Computed values

At the LC-ωPBE-D3(BJ)/SMD//B3LYP-D4 level, aqueous-phase Si–H hydrolysis of SiF3-H by H2O (neat H₂O, associative path, 3 added explicit H₂O) (remark: this method missed its lab check) shows a ΔGRC relative to isolated reactants (T = 25 °C) of 24.3 kJ mol⁻¹, a free energy of intermediate 1 (adduct) at 25 °C with respect to the separated reactants of 4.0 kJ mol⁻¹, a G_rel of intermediate 2 (adduct, 25 °C, reference: reactants at infinite separation) of 8.0 kJ mol⁻¹, a Gibbs energy of the third transition state relative to the separated reactants (Si-H breaks and 2 H transfers, 25 °C) of 61.9 kJ/mol and a ΔGPC relative to isolated reactants (T = 25 °C) of -69.9 kJ mol⁻¹. According to rev-vdW-DF2, CHCHCHC(CH)CHC adsorbed on Rh(111) precovered with 4.0 CO per nm² (1.01 nm² cell) has a shortest adsorbate-to-substrate C–Rh bond distance of 1.96 angstrom and a longest intra-adsorbate C-C bond length of 1.49 angstrom. According to harmonic transition-state theory on rev-vdW-DF2, Ti(HBr)(NH2)* → Ti(NH2)* + HBr* on N/Ti-terminated TiN(100) (remark: this method missed its lab check on barriers; freeing the products takes more than this barrier; a reactant or product has no intact minimum) has a log10 k_fwd (s⁻¹) at 200 °C of 6.8, a log10 k_fwd (s⁻¹) at 300 °C of 7.8 and a log10 k_fwd (s⁻¹) at 400 °C of 8.5. At the DD-RSH-CAM level, interstitial Co (Co_i) in monoclinic zirconium dioxide [P21/c, #14] (remark: a lower state may be missing; less sure for a partly filled d or f shell; a charge may not be stable; this method missed its lab check) shows a (1+/0) CTL above the VBM of 5.53 eV, a (1+/0) CTL below the CBM of 0.76 eV, a (0/1−) CTL above the VBM of 5.59 eV and a (0/1−) CTL below the CBM of 0.69 eV. At the r²SCAN+rVV10 level, La substituting for Hf paired with an O vacancy at the 180° domain wall on (100) in polar orthorhombic (Pca2₁) HfO2 (wall without tetragonal-mode reversal or polar-layer shift, moving with O kept inside its metal tetrahedron, one q = +1 complex per 51 Å² of wall, located at (0.5, 0, 0.5) and (0.25, -0.25, 0.25) in the non-polar parent cell, 3-fold O site) (remark: not checked against measurements; the defect changes its form as the wall passes; a layer can be half reversed, so the wall's places are only nominal; the wall slides freely from some places; the fixed cell favours places midway through a step; depends on the cell's width; uncorrected for its images' field, which can attract the wall) shows an activation energy for the domain wall to step through the defect (easier direction) of 0.184 eV, an activation energy for the domain wall to step through the defect (harder direction) of 0.531 eV, an overall barrier to wall passage through the defect, lower-barrier direction of 0.723 eV and an overall energy barrier for the domain wall to pass the defect, harder direction of 1.633 eV. According to ωB97M-V//ωB97X-D3(BJ), the gas-phase electron-impact dissociative ionization CuHF + e⁻ → F⁺ + CuH + 2e⁻ (remark: not checked against measurements) has a 0 K thermochemical threshold energy of 20.77 eV. At the r²SCAN level, an O atom (bonded to 2 In and 1 Ga; 3.09 Å from the defect) at an O vacancy (charge 0; the missing O was bonded to 1 In, 1 Ga and 2 Zn; nearest metals Ga at 1.6 Å, Zn at 1.8 Å, In at 2.2 Å, Zn at 2.6 Å and Ga at 3.5 Å) in amorphous InGaZnO4 of low density (5.53 g/cm³) (remark: such values missed their lab check; a learned potential made the glass) shows a ¹⁷O quadrupolar coupling constant C_Q of 3.37 MHz and an EFG asymmetry parameter η of 0.28. According to CCSD(T)//ωB97X-D3(BJ), the dissociative attachment process e + GaCl2(NH2) → Cl + GaCl(NH2)⁻ in the gas phase (remark: not checked against measurements) has a 0 K thermochemical threshold energy of 2.05 eV. According to ωB97X-D3(BJ), gaseous CoClBr2 (name: dibromochlorocobalt) has a Co Hirshfeld charge of 0.34 e, a Cl Hirshfeld charge of -0.14 e, a Hirshfeld partial charge on each bromine atom of -0.10 e, a Hirshfeld Nα − Nβ for the Co atom of 2.87, a Hirshfeld Nα − Nβ for the Cl atom of 0.35 and an unpaired spin population on each bromine from Hirshfeld analysis of 0.39. At the RPBE//rev-vdW-DF2 level, adsorbed BH3 on Ru(10-11) (remark: the same calculation in rev-vdW-DF2 missed its lab check on binding energies) shows a free energy of adsorption with harmonic vibrational contributions at 200 °C and 10 Pa of -1.25 eV, a free energy of adsorption with harmonic vibrational contributions at 300 °C and 10 Pa of -1.00 eV and a free energy of adsorption with harmonic vibrational contributions at 400 °C and 10 Pa of -0.75 eV. At the optB88-vdW//rev-vdW-DF2 level, the reaction CHCCH* → CHC* + CH* on Al-terminated RuAl(100) (remark: the same calculation in rev-vdW-DF2 missed its lab check) shows an intrinsic activation energy of the surface step, from the adsorbed reactant of 1.55 eV. At the RPBE on rescaled r²SCAN geometries level, the pair formed by an off-center O_Ir substitutional defect and an interstitial N atom in iridium [Fm-3m, #225] (supercell with 108 lattice sites) (remark: not checked against measurements; may include binding to the vacancy beside O; the interaction reaches far, so further shells and periodic images may matter; only an order of magnitude, with no vibrational entropy) shows a log10 of the equilibrium association constant K = [XY]/([X][Y]) in dilute solution at 100 °C (pair and free-solute concentrations per host atom) of 11.0 and a log10 of the equilibrium association constant K = [XY]/([X][Y]) in dilute solution at 400 °C (pair and free-solute concentrations per host atom) of 6.2.